Simulation summary

tetragonal GaBaN (P4/nmm) by r²SCAN+rVV10 -> weighted surface energy of the Wulff shape 0.51 J/m2, Wulff shape flatness 1, equilibrium crystal shape (ECS) elongation 1.08, formation energy of a 5-nanometer particle -0.535 eV per atom
tetragonal Al2CaGe2 (I4/mmm) by r2SCAN meta-GGA -> magnetization M 0.00 μ_B/atom
rhombohedral Rb2CaC2O6 (R-3m) by r2SCAN meta-GGA -> volume per atom 14.7 Å3/atom
orthorhombic Zn6Au6Tb (Immm) by r2SCAN meta-GGA -> ρ 13.29 g/cm^3, decomposition energy ΔE_d (compound minus competing phases) -12 meV atom⁻¹, total density of states (TDOS) at E_F 0.29 per eV per atom
orthorhombic SrGeSe2 (Pmc2_1), (110)-oriented surface by r²SCAN+rVV10 -> surface energy 0.49 J/m2
trigonal CdGeTeO6 (P312) by r²SCAN+U, scaled to measurement -> Mn²⁺ luminescence energy from r2SCAN+U 2.31 eV
WC-type ruthenium monoboride, dilute Rh solute by r2SCAN meta-GGA -> E_sol(Rh) -0.22 eV, dissolution energy of rhodium at saturation 0.29 eV, volume change per Rh solute atom 0.3 Å^3
hexagonal AuMgGd (P-62m) by r2SCAN meta-GGA -> energy gain of the most stable spin configuration, collinear or otherwise, over ferromagnetic alignment 22 meV per magnetic atom
orthorhombic calcium orthogermanate (Pnma) by DD-RSH-CAM with spin-orbit coupling -> calculated band-gap energy 7.59 eV
Fe2Ga (Pnma) by r2SCAN meta-GGA -> volume per atom 12.4 Å3/atom
PrMg8Zn4 (I4/mmm), (321) surface by r2SCAN meta-GGA -> surface energy 1.00 J/m2
Fe5Si3 (P63/mcm), (0001) surface by r2SCAN meta-GGA -> r2SCAN-calculated energy of nondissociative adsorption of N2 -0.84 eV
cubic Ga16Rh7Sc6 (Fm-3m) by r2SCAN meta-GGA -> ρ 7.48 g/cm^3, decomposition energy ΔE_d (compound minus competing phases) 57 meV atom⁻¹, crystal binding energy relative to isolated atoms 4.44 eV per atom, total density of states (TDOS) at E_F 0.54 per eV per atom
orthorhombic TaTi2Si6 (C222) by r2SCAN meta-GGA -> bulk elastic modulus 167 GPa
BiSe2 (R-3m) by r²SCAN+D4 -> volume per atom 27.8 Å3/atom
monoclinic Ni3Ca2O8 (C2/m) by r²SCAN, without spin-orbit coupling, over all directions -> m_e* 2.11 m_e
hexagonal Tl4Ho5 (P6_3/mcm) by r2SCAN meta-GGA -> bulk elastic modulus 62 GPa
SrMn2F6 (P-31m) by r²SCANh -> largest local moment 4.27 μB, μ_0M 0.86 T, ferromagnetic stabilization energy relative to the lowest competing magnetic order 0.0 meV per magnetic atom
orthorhombic IrYNaO4 (Amm2), neutral V(O), μ_O at the O-rich limit by r2SCAN meta-GGA -> E_form 3.58 eV
Mg2ZnS3 (Cmc21) by r2SCAN meta-GGA -> bulk elastic modulus 65 GPa
tetragonal In8Cu7AgTe16 (I-4) by HSEsol -> ρ 6.11 g/cm^3, decomposition energy ΔE_d (compound minus competing phases) 2 meV atom⁻¹
eta-Zn2Mg (P6_3/mmc), (11-22)-oriented surface by r2SCAN meta-GGA -> work function Φ 4.10 eV
Ni2MnGe (I4/mmm), (112) surface, slab: large by r2SCAN meta-GGA -> adsorption energy E_ads of H at the r2SCAN level -0.75 eV, adsorption energy E_ads of Cl at the r2SCAN level -1.53 eV, E_ads(H) − E_ads(Cl) (r2SCAN) 0.78 eV
monoclinic V2Hf2C3 (C2/m), C(i) by r2SCAN meta-GGA -> single-atom carbon binding energy in the host -0.22 eV, lattice volume expansion due to a single carbon interstitial 2.1 Å^3, difference in total cell magnetic moment (with minus without one interstitial C atom) 0.00 μB